Calculated properties

Within r²SCAN+U, CoFeCrO4 (Imma, #74) (T = 300 K) is found to have a wavenumber below which modes carry 50% of the heat in a polycrystal with 100 nm grains of 116 cm-1 and a wavenumber below which modes carry 90% of the heat in a polycrystal with 100 nm grains of 298 cm-1.
Within DFT (r2SCAN), Y2AgAuO4 (P-6m2, #187) is found to have an rms thermal displacement of O atoms parallel to c at 298 K of 0.086 angstrom and an rms thermal displacement of O atoms normal to the c axis at 298 K of 0.092 angstrom.